First-principles data

monoclinic lanthanum hafnium zirconium oxide (La2HfZrO7) [No. 8], under 5 GPa pressure | r²SCAN+D3(BJ)-ATM | ε∞ (isotropic average): 4.808 | orientationally averaged refractive index in the long-wavelength limit: 2.193
LiTlSSe [I212121] | PBEsol (remark: doubtful) | ε∞ (isotropic average): 7.495 | orientationally averaged refractive index in the long-wavelength limit: 2.738
tetragonal CsH2K4RbTe2 [No. 139] | AK13 | ε∞ (isotropic average): 3.025 | orientationally averaged refractive index in the long-wavelength limit: 1.739 | double refraction (ne − no): -0.023
monoclinic As2GeO8Sr [No. 12] | r²SCAN+D3(BJ)-ATM | ε∞ (isotropic average): 3.116 | orientationally averaged refractive index in the long-wavelength limit: 1.765